First-principles data

AgLaF4 (space group P4/mmm, tetragonal) | DFT (PBEsol) | electron effective mass: 0.56 m_0
Ga2TeS (space group P-3m1), -0.8% uniaxial strain along [1-100] | HSE06+D3 | avg. transverse strain εT: 0.321 %